{"formula": "Rb2Pt(H2O2)(CN)4", "sg": "C2/c", "xc": "r2SCAN meta-GGA", "first-neighbor distance r(O–H) [Å]": 0.99, "first-neighbor distance r(C–N) [Å]": 1.16, "first-neighbor distance r(Pt–C) [Å]": 1.98, "first-neighbor distance r(Rb–O) [Å]": 2.97}
{"formula": "Ir2MgSc2", "sg": "Immm, no. 71", "xc": "r2SCAN meta-GGA", "NN Ir–Ir separation [Å]": 2.58, "first-neighbor distance r(Mg–Ir) [Å]": 2.63, "first-neighbor distance r(Sc–Ir) [Å]": 2.73}
{"formula": "PdCaSb2", "sg": "Cmcm, no. 63", "xc": "r2SCAN+rVV10", "first-neighbor distance r(Pd–Sb) [Å]": 2.59, "first-neighbor distance r(Ca–Sb) [Å]": 3.33}
{"formula": "GaZnAu", "sg": "F-43m, no. 216", "xc": "r2SCAN meta-GGA", "first-neighbor distance r(Au–Ga) [Å]": 2.61, "first-neighbor distance r(Au–Zn) [Å]": 2.61}
{"formula": "Li4NiCo3P4O16", "sg": "Pm, no. 6", "xc": "r2SCAN+U", "first-neighbor distance r(P–O) [Å]": 1.52, "first-neighbor distance r(Co–O) [Å]": 2.05, "first-neighbor distance r(Ni–O) [Å]": 2.05, "first-neighbor distance r(Li–O) [Å]": 2.07}
{"formula": "Mg3Cd2O6H2", "sg": "P-3m1, no. 164", "xc": "r2SCAN+rVV10", "first-neighbor distance r(O–H) [Å]": 0.96, "first-neighbor distance r(Mg–O) [Å]": 2.08, "first-neighbor distance r(Cd–O) [Å]": 2.33}
{"formula": "AuPt2Ca2", "sg": "Immm, no. 71", "xc": "r2SCAN meta-GGA", "NN Pt–Pt separation [Å]": 2.61, "first-neighbor distance r(Pt–Au) [Å]": 2.72, "first-neighbor distance r(Ca–Pt) [Å]": 2.94}
{"formula": "CeHoEr2N4", "sg": "P2/m", "xc": "r2SCAN meta-GGA", "first-neighbor distance r(Er–N) [Å]": 2.42, "first-neighbor distance r(Ce–N) [Å]": 2.45, "first-neighbor distance r(Ho–N) [Å]": 2.45}